{"formula": "AgAs", "sg": "P6₃/mmc", "xc": "PBEsol", "crystal density [g/cm3]": 7.828, "nearest-neighbor distance averaged over all atoms [Å]": 2.706, "cell parameter a [Å]": 4.042, "c [Å]": 5.481, "average nearest-neighbor distance at the 8-coordinate Ag site [Å]": 2.715}
{"formula": "defect stannite ZnGa2Se4", "sg": "I-42m", "xc": "PBE", "crystal density [g/cm3]": 4.965, "nearest-neighbor distance averaged over all atoms [Å]": 2.467, "cell parameter a [Å]": 5.528, "c [Å]": 11.39, "average nearest-neighbor distance at the 4-coordinate Ga site [Å]": 2.463, "experimental value": "ZnGa2Se4 (defect chalcopyrite, I-4): density 5.21 g/cm³ (structure uncertain)"}
{"formula": "ZnSnO3", "sg": "Pnma", "xc": "PBE", "crystal density [g/cm3]": 6.723, "nearest-neighbor distance averaged over all atoms [Å]": 2.037, "cell parameter a [Å]": 5.381, "unit-cell edge length b [Å]": 7.933, "c [Å]": 5.371, "shortest distance between tin and a neighbouring atom [Å]": 2.057}
{"formula": "CdSn2SSe2", "sg": "P3m1", "xc": "PBEsol", "crystal density [g/cm3]": 6.192, "nearest-neighbor distance averaged over all atoms [Å]": 2.854, "cell parameter a [Å]": 4.107, "c [Å]": 9.910, "average nearest-neighbor distance at the 6-coordinate Cd site [Å]": 2.796}
{"formula": "KBiTi₂O₆", "sg": "I4̄2m", "xc": "PBEsol", "crystal density [g/cm3]": 6.283, "nearest-neighbor distance averaged over all atoms [Å]": 2.073, "cell parameter a [Å]": 5.434, "c [Å]": 7.874, "average nearest-neighbor distance at the 12-coordinate Bi site [Å]": 2.742, "experimental value": "K0.5Bi0.5TiO3 (alloy, tetragonal, P4mm): density 5.77 g/cm³ (ceramic, 298 K, X-ray density, powder XRD Rietveld)"}
{"formula": "ordered Hf₀.₅Ti₀.₅Ge", "sg": "Cmmm", "xc": "PBE", "crystal density [g/cm3]": 8.742, "nearest-neighbor distance averaged over all atoms [Å]": 2.660, "cell parameter a [Å]": 3.842, "unit-cell edge length b [Å]": 4.872, "c [Å]": 7.541, "average nearest-neighbor distance at the 12-coordinate Ge site [Å]": 2.959}
{"formula": "AlB₅N₄Sb₂", "sg": "Cm", "xc": "PBEsol", "crystal density [g/cm3]": 3.803, "nearest-neighbor distance averaged over all atoms [Å]": 1.630, "cell parameter a [Å]": 15.53, "unit-cell edge length b [Å]": 2.718, "c [Å]": 9.866, "β (conventional cell) [deg]": 127.1}
{"formula": "Zn₃SeTe₂", "sg": "P3̄m1", "xc": "PBEsol", "crystal density [g/cm3]": 6.921, "nearest-neighbor distance averaged over all atoms [Å]": 2.736, "cell parameter a [Å]": 3.881, "c [Å]": 9.755, "average nearest-neighbor distance at the 6-coordinate Zn site [Å]": 2.770}